Calculated properties

trigonal Hf2TiRh9 (P-3m1, #164) was studied in GAM, where its density of states within about 0.4 eV of the Fermi level equals 1.020 states/eV per atom.
LuScAsTe (R3m) was studied in HSE06, where its volume equals 24.0 Å³ per atom.
tetragonal ordered Sn0.5Ge0.25Si0.25 (P-4m2, #115) (-0.5% biaxial strain parallel to (001)) was studied in GFN1-xTB (tight binding), where its volume equals 27.8 Å³ per atom.
Within PET-OMat-S (machine-learned potential), tetragonal Ti4WC4 (I4/m, #87) is found to have an elastic constant C44 of 134.3 GPa, a Poisson's ratio (Hill average) of 0.229, a longitudinal speed of sound in a polycrystal of 7.819 km/s, a transverse speed of sound in a polycrystal of 4.634 km/s and an elastic Debye temperature of 682.6 K.
tetragonal Pt4GaSn (P4/mmm, #123) was studied in HSE06 (remark: doubtful), where its density of states within about 0.2 eV of the Fermi level equals 0.250 states/eV per atom.
Within r2SCAN+SOC, ZnAl3 (Cmmm) is found to have a volume of 15.6 Å³ per atom.
monoclinic Y2Ge2O7 (C2/m, #12) was studied in r2SCAN, where its mean distance from Y to its 6 nearest neighbours equals 2.274 Å.
Sr3BN3 (P4/mmm) was studied in PBEsol, where its elastic constant C33 equals 136.2 GPa, its elastic constant C44 equals 3.32 GPa and its Poisson's ratio (Hill average) equals 0.377.